Calculated properties

orthorhombic Ag$_{3}$Sn, (001) in-plane biaxial strain of -1% by r²SCAN -> density of states within about 0.2 eV of the Fermi energy 0.263 states/eV per atom, elastic strain energy 1.303 meV/atom, mean biaxial stress (tension positive) -1.150 GPa
Sc3In3Ga2N8 (P2/m), +1.2% biaxial strain in the (010) plane by GGA-PBEsol -> calculated minimum direct band gap 1.480 eV
Cu$_{2}$AlBS$_{4}$ (I$\bar{4}$, #82), (001) in-plane biaxial strain of +0.8% by HSE -> calculated VBM–CBM gap 2.98 eV
La$_{2}$Rh$_{4}$Zn$_{5}$In (Cmmm, #65) by HSE (remark: doubtful: the cell and its end members may not have kept one structure) -> excess enthalpy over a mechanical mixture of P6/mmm LaRh$_{2}$Zn$_{3}$ and P6/mmm LaRh$_{2}$In$_{3}$ 2.904 meV/atom
YIr$_{4}$In (F$\bar{4}$3m, #216) by r²SCAN -> formation enthalpy -0.44 eV per atom
cristobalite-type AlPO4 (I-4), +0.75% uniaxial strain along [100] by HSE -> c lattice constant 7.389 angstrom, ρ$_{calc}$ 2.094 g/cm3, mean NN distance 1.554 angstrom, shortest P nearest-neighbour distance 1.518 angstrom, mean strain normal to the load axis 0.065 % [lab value: unstrained AlPO4 (berlinite, P3121): density 2.64 g/cm³]
K$_{2}$SCl$_{4}$ (I4/mmm, #139) by PBE0 -> volume 30.4 Å3/atom
Zr$_{3}$O (R$\bar{3}$c, #167) by PET-MAD-S 1.6 (machine-learned potential) (remark: without LO-TO splitting) -> highest phonon wavenumber at q = 0 (without LO–TO splitting) 407 1/cm
Mg$_{5}$SSe$_{4}$ (I4/mmm, #139) by mBJ -> calculated minimum direct band gap 3.085 eV
MgTiRhIn (F$\bar{4}$3m, #216) by PET-OMAD-S+D3(BJ) (machine-learned potential) -> frequency of the lowest Γ-point optical mode (negative values denote imaginary frequencies) 167.7 1/cm
RbNaO (F$\bar{4}$3m, #216) by LDA -> CBM effective mass 0.33 m_0
Sc$_{2}$SiGeS$_{6}$ (R3, #146) by r2SCAN+D3(BJ) -> calculated VBM–CBM gap 1.44 eV